Calculated properties

Formula, Space group, Case, Functional, ¹³C isotropic hyperfine parameter a_iso [MHz], Anisotropic ¹³C HFC A_aniso (A∥ = A_iso + 2A_aniso) [MHz], net spin within the atom's Voronoi cell [electrons]
carbon, Fd-3m, "substitutional Hf impurity, charge +1, spin 1/2, about Cs symmetry, nucleus: C with 4 C at 1.48 to 1.57 Å, 3.28 Å from the atom with the most spin, mean of 2 alike", PBEsol on HSE06 geometries, 10.7, 0.63, 0.006
4H-carborundum, -, "complex of a B substitutional on Si and a Ge substitutional on Si, 4H polytype, charge 0, spin 1/2, on the hexagonal site of Si and the hexagonal site of Si, about C1 symmetry, nucleus: C with 3 Si at 1.86 Å, with the most spin", PBEsol on HSE06 geometries, 55.0, 39.5, 0.440